First-principles data

rVV10 predicts that ZnGeO2 in P4/nmm has a formation energy of -1.2 eV per atom.
MACE-MPA-0 (machine-learned potential) predicts that B4CoFe2Ni in Pm ((100) plane strained biaxially by -1%) has a volume of 8 Å³ per atom.
GGA-PBEsol gives Ge2STe in Pmmn a volume of 23 Å³ per atom.
r²SCAN predicts that Ge3Si7Sn4 in R3m (under 4.5 GPa pressure) has a volume of 23 Å³ per atom.
rSCAN gives Ba2O6PbZr in P4/mmm a calculated band gap of 0.9 eV.
MS2 predicts that a nanosheet of HfSe2Te2Zr (biaxial in-plane strain ε = +3%) (remark: doubtful) has an ionization energy of 5.0 eV.
optB88-vdW predicts that CdO8Sc4Zn in F-43m (cell parameters taken from CdZnIn4O8) has a calculated smallest direct gap of 2.597 eV.
GGA-PBEsol gives AsCd in Pbca a volume of 23 Å³ per atom.
r²SCAN predicts that C3Nb2Ta in Immm ((001) plane strained biaxially by +2%) has a density of states within about 0.2 eV of the Fermi level of 0.340 states/eV per atom, an energy relative to the unstrained cell of 17.77 meV/atom and a mean in-plane stress, positive in tension of 12.42 GPa.
GGA-PBEsol predicts that Al2AsB2N3 in P3m1 (cell parameters taken from Al2B2N3P) has a mean distance to the nearest neighbour of 1.695 Å and a mean distance from the As site to its 3 nearest neighbours of 1.959 Å.
GGA-PBE predicts that Cl3Cs2I3Si in R3m has a hole mass (harmonic mean over directions) of 0.669 m_e.
PET-MAD-S 1.6 (machine-learned potential) gives half-Heusler NiSbZn (uniaxially strained by +1% along [111]) an energy relative to the unstrained cell of 0.650 meV/atom and a uniaxial stress, positive in tension of 1.276 GPa.
GGA-PBEsol gives Bi4Ca2MnZr in P-4m2 a formation energy of -0.4 eV per atom.
PET-OMat-S (machine-learned potential) predicts that Al4BGaN6 in Cm (remark: without LO-TO splitting) has a highest zone-center phonon of 899 cm⁻¹.
LDA gives AgIr in Cmmm (remark: doubtful: it includes the strain energy of another functional's geometry) a formation energy of 0.5 eV per atom.
PBE+rVV10L predicts that AuCoIn2Sn6 in C2 (remark: doubtful) has a density of states within about 0.2 eV of the Fermi level of 0.456 states/eV per atom.
r²SCAN predicts that Sn3SSe2 in Immm has a density of 5.734 g/cm³, a mean distance to the nearest neighbour of 2.950 Å, a lattice constant a of 4.208 Å, a lattice constant b of 5.959 Å, a lattice constant c of 12.62 Å and a mean distance from the Sn site to its 6 nearest neighbours of 2.977 Å.
GGA-PBE gives GeO16Si6Sn in C2 (ε_biax = +2% in the (010) plane, all other strains zero) a calculated band gap of 3.9 eV.
r²SCAN predicts that AgAsO3 in R3m (remark: doubtful) has a lattice constant c of 7.677 Å.
PBE0 gives GeO4Si in Cmmm (cell parameters taken from SnSiO4) a calculated band gap of 3.3 eV.
PBE+D3(BJ) gives Hf2S2SeTe in Pm (uniaxial strain ∥ [010]: -1.5%, transverse dimensions constant) a mean distance to the nearest neighbour of 2.591 Å, a shortest distance from Te to its first shell of neighbours of 2.833 Å and a longest distance from Te to its first shell of neighbours of 2.937 Å.
GFN1-xTB (tight binding) gives cubic diamond (C) ((001) plane strained biaxially by +3%) an energy relative to the unstrained cell of 35.53 meV/atom and a mean in-plane stress, positive in tension of 32.67 GPa.
GGA-PBEsol predicts that AgIn in C2/m ((001) plane strained biaxially by -2.4%) has a lowest optical phonon at the zone centre (negative if imaginary) of 64.45 cm⁻¹.
WC gives antiperovskite CCo3Sn in Pm-3m ((001) plane strained biaxially by +2.4%) a volume of 11 Å³ per atom.
GGA-PBE gives Mo3Nb3Ti2 in Pmm2 ((010) plane strained biaxially by +2.4%) a volume of 17 Å³ per atom.
HSE06@PBE predicts that Pb3S3Se2Zn2 in Cm has a calculated band gap of 1.8 eV.
LDA+SOC gives GaInSe2 in P-6m2 a calculated band gap of 0.4 eV.
GGA-PBEsol gives Cu2InGaO4 in P-3m1 (+2.4% uniaxial strain along [1-100]) a volume of 12 Å³ per atom.
LDA predicts that O3PbTi in P4mm ((001) plane strained biaxially by +2.4%) has a calculated band gap of 1.5 eV.
PET-OMAD-S (machine-learned potential) predicts that NbO8TaW2 in Pm has a volume of 11 Å³ per atom.
r²SCAN gives double perovskite Ca2CrO6W a largest spin moment on one atom of 3.020 μB.
PET-OMat-S (machine-learned potential) predicts that CaO6Ru2Sr in Fm-3m has a longitudinal speed of sound in a polycrystal of 6.274 km/s, a transverse speed of sound in a polycrystal of 3.077 km/s and an elastic Debye temperature of 446.2 K.